a-InGaZnO4 obtained at a quenching rate of 270 K ps⁻¹, O atom (bonded to 2 In and 1 Zn; 3.64 Å from the defect) at interstitial H (charge +1; as a hydroxyl; nearest metals Zn at 2.4 Å, Zn at 2.6 Å, In at 2.7 Å, Ga at 3.0 Å and In at 3.0 Å) by HSE06 on r²SCAN geometries (remark: such values missed their lab check; a learned potential made the glass; includes a lasting rearrangement of the glass) → ¹⁷O quadrupolar coupling constant C_Q 5.92 MHz